r²SCAN gives AuCu<sub>3</sub>Nb<sub>4</sub>V<sub>2</sub> (space group Amm2) an average DOS within approximately ±0.4 eV of the Fermi level of 0.649 states/eV per atom and an energy of mixing ΔE<sub>mix</sub> (reference states: Nb<sub>2</sub>VAu<sub>2</sub> and Nb<sub>2</sub>VCu<sub>2</sub>, both in space group I4/mmm) of -1.120 meV per atom.
HSE06 predicts that Au<sub>3</sub>KNa<sub>2</sub>P<sub>2</sub> (space group R-3m) (+4.5% shear strain between [1-100] and [0001]) has a calculated minimum vertical band gap of 1.196 eV, an E(ε) − E(0) of 2.133 meV per atom and a stress in shear of 0.640 GPa.
HISS+SOC predicts that Ag<sub>2</sub>HgS<sub>2</sub>Se<sub>2</sub>Si (space group Fmm2) has a mean atomic volume of 23.9 A^3/atom.
MACE-MPA-0 (machine-learned potential) gives BiGaPTl (space group Cc) a lowest zone-centre optic mode frequency (negative when imaginary) of 30.05 1/cm.
Measurements on unstrained BAs (zincblende, F-43m) find a band gap of 1.82 eV. HISS gives cubic BAs (space group F-43m) (-3% uniaxial strain along [001]) a calculated band gap of 1.53 eV.
PET-OMat-S (machine-learned potential) gives ScZn2 (space group P6/mmm) (-3% biaxial strain in the (0001) plane) a lowest zone-centre optic mode frequency (negative when imaginary) of 110.7 1/cm.
r²SCAN+D3(BJ) gives Al2S3 (space group C2/m) (-1% biaxial strain in the (001) plane) a maximum distance from S to its first-shell neighbors of 2.295 Å and a (001) out-of-plane strain of 0.527 %.
HSE06 gives NbTa<sub>4</sub>W<sub>5</sub> (space group P4/mmm) a calculated band gap of 0.00 eV.
HSE06+D3 gives Cl<sub>3</sub>Ga (space group P-1) a calculated band gap of 5.80 eV.
PBEsol+U predicts that Ba<sub>2</sub>IrO<sub>6</sub>Pd (space group Fm-3m) (remark: not the ground state; doubtful: a missing or small moment may come from starting with too little spin, or none) has a magnetic moment of 0.00 μB per atom.
r²SCAN predicts that GaAlPSb (space group P-4m2) has a K<sub>0</sub> of 69 GPa.
LDA predicts that MgPb2Sn2S5 (space group R3m) has an average DOS within approximately ±0.2 eV of the Fermi level of 0.022 states/eV per atom.